Computed values

With PBE, we obtain for RbPd₅ in P6/mmm a net moment of 0.0 μB per atom.
With r2SCAN, we obtain for rhombohedral potassium iodate a net moment of 0.0 μB per atom.
With r2SCAN+rVV10, we obtain for PbTh3Si4O16 in C222 a net moment of 0.0 μB per atom.
Calculations on CaCu₂Si in P6₃/mmc with r2SCAN yield a net moment of 0.0 μB per atom.
With r2SCAN, we obtain for TbRhIn in P6̄2m (remark: 4f moments left out) a net moment of 0.0 μB per atom.
Calculations on SrBrCl in Pnma with r2SCAN+rVV10 yield a net moment of 0.0 μB per atom.
With r2SCAN+rVV10, we obtain for Ag2BrCl in R-3m a net moment of 0.0 μB per atom.
With r2SCAN, we obtain for CaZnSi in P6₃/mmc a net moment of 0.0 μB per atom.